DFT results

crystal, space group, theory, predicted Ce³⁺ 5d level position below the host CBM [eV]
barium lanthanum gallium oxide BaLaGaO4, No. 19, "r2SCAN+U, at the ground state's structure", 0.47
stillwellite-type lanthanum borogermanate, No. 144, "r2SCAN+U, at the ground state's structure", 0.01
Al6Sr4O12Se, No. 217, "r2SCAN+U, at the ground state's structure", 0.14